{"compound": "HLiSZn", "space_group": "R-3m, No. 166", "method": "PET-MAD-S 1.6 (machine-learned potential)", "V/N [Å³/atom]": 14.4}
{"compound": "Cu", "space_group": "Fm-3m", "system": "+1% biaxial strain in the (110) plane", "method": "LDA", "mean density of states in a window of roughly ±0.2 eV centred on EF [states/eV per atom]": 0.288, "⟨vF⟩ [10⁵ m/s]": 11.17, "free-carrier plasma energy averaged over all directions [eV]": 9.266, "⟨ρλ⟩ (orientational average) [10⁻¹⁶ Ω m²]": 6.433, "strain energy [meV/atom]": 2.013, "mean biaxial stress (tension positive) [GPa]": 3.091, "measured": "unstrained Cu (Fm-3m): plasma energy = 9.3 eV (optical constants)"}
{"compound": "Pb2ZrTiO6", "space_group": "Pm", "method": "MACE-MPA-0 (machine-learned potential)", "remark": "doubtful: it relaxed to a cell whose proportions differ from the given one's by over 8%", "vt (polycrystal) [km/s]": 2.090, "Debye temperature (elastic) [K]": 264.0}
{"compound": "SSiTe", "space_group": "R-3m, No. 166", "method": "r²SCAN+rVV10", "V/N [Å³/atom]": 22.7}